Computed values

We ran rev-vdW-DF2 on w-BN (P63mc) and found that its energy relative to the P63/mmc structure is 14.20 meV/atom.